Computed values

Within r2SCAN+rVV10, cation-codoped polar orthorhombic Hf$_{0.5}$Zr$_{0.5}$O$_{2}$ containing Ga (3.12% of cation sites) and P (3.12% of cation sites) (no applied stress, one SQS realization with cell contents Hf$_{15}$Zr$_{15}$GaPO$_{64}$) is found to have an ECN of Ga of 5.0, an average bond distance of Ga to its bonded neighbors of 1.993 Å, an ECN of Hf of 6.5, an average bond distance of Hf to its bonded neighbors of 2.119 Å, an ECN of Zr of 6.5 and an average bond distance of Zr to its bonded neighbors of 2.138 Å.

Within ωB97M-V/C-PCM//B3LYP-D4, the aqueous cleavage of the Hf-O bond of Hf(OH)3-OHf(OH)3 (a cluster model of HfO2) by acid hydrolysis with H3O⁺ (4 further explicit waters, etchant at 1 mol/L, hydrolysis) (remark: this method missed its lab check; the metal has fewer neighbors than in many solids, so may react far more easily than its film; the metal may hold too few waters; ωB97M-V's barriers on metals are below measured ones; forms with a further bridge, which can be much lower, were left out) is found to have a Gibbs free energy barrier at 25 °C (largest rise from the reactants or any preceding minimum) of 68.2 kJ mol⁻¹ and a log10 of the per-bond transition state theory rate in s⁻¹ at 25 °C in 1 M etchant of 0.8.

The reaction Al* + 3 F* + 2 THF(g) → Al vacancy + AlF3(THF)2(g) at a top Al atom (originally bonded to 3 F and 3 O) on fluorinated α-Al2O3(0001), with 10.2 F per nm² (in a rebuilt form of the surface, 1.37 nm² cell) was studied in ωB97M-V//r2SCAN+rVV10 (remark: not checked against measurements; the surface has many rebuilt forms, and lower ones may exist), where its overall reaction energy per removed atom equals 2.12 eV.

Within PBEsol ΔSCF on r2SCAN+rVV10 geometries, a surface Pt atom (bonded to 9 Pt, and to Al of the adsorbate; 0.1 Å above the adsorbate-free surface's top heavy atom; one of 2 alike) beside the adsorbed product of the step AlCl3 → AlCl2* + Cl* on clean Pt(111) (adsorbate coverage of 0.94 per nm²) (remark: its lab check passed, but had no case like this; the program warned about the relaxation's electronic state; the product may have lower forms) is found to have an E$_{B}$(Pt 4f7/2) (E$_{F}$ = 0, calibrated to one experimental line) of 71.09 eV and a binding energy offset of the platinum 4f7/2 photoemission peak from the substrate's own peak of 0.02 eV.